DFT results

Task: estimate the r2SCAN result for CoFe<sub>2</sub>Mn<sub>2</sub> [R-3m].
Answer: enthalpy of formation 0.07 eV atom⁻¹

Task: estimate the r2SCAN result for HfAlBO<sub>5</sub> [P2<sub>1</sub>2<sub>1</sub>2<sub>1</sub>].
Answer: enthalpy of formation -3.18 eV atom⁻¹

Q: What does r²SCAN+rVV10 give for Cd3TeSe2 [Imm2]?
A: The enthalpy of formation is -0.65 eV atom⁻¹.

Task: estimate the r2SCAN result for ZrK<sub>2</sub>Rb<sub>2</sub>Po<sub>4</sub> [Pmmn].
Answer: enthalpy of formation -1.04 eV atom⁻¹

Task: estimate the r2SCAN result for LaCoHf2N4 [Immm].
Answer: enthalpy of formation -1.57 eV atom⁻¹

Q: What does r2SCAN give for La2MgIn [Fm-3m]?
A: The enthalpy of formation is -0.41 eV atom⁻¹.

Task: estimate the r²SCAN+U+rVV10 result for SnCrF<sub>7</sub> [P-1].
Answer: enthalpy of formation -2.81 eV atom⁻¹

Measurements on Li2SiO3 (Cmc21) find a formation enthalpy of -1648.1 kJ/mol, or -2.8469 eV/atom (298 K).
Q: What does r2SCAN give for Li<sub>2</sub>SiO<sub>3</sub> [Cmc2<sub>1</sub>]?
A: The enthalpy of formation is -2.73 eV atom⁻¹.

Task: estimate the r2SCAN result for NiGe<sub>6</sub> [I4/mmm].
Answer: enthalpy of formation 0.21 eV atom⁻¹

Q: What does r2SCAN give for PdLa<sub>2</sub>SiO<sub>6</sub> [C2/c]?
A: The enthalpy of formation is -2.85 eV atom⁻¹.

Task: estimate the r2SCAN result for HfSi<sub>2</sub>N<sub>4</sub> [C2/c].
Answer: enthalpy of formation -1.37 eV atom⁻¹

Q: What does r2SCAN give for AuMgYO<sub>3</sub> [P2<sub>1</sub>/c]?
A: The enthalpy of formation is -2.51 eV atom⁻¹.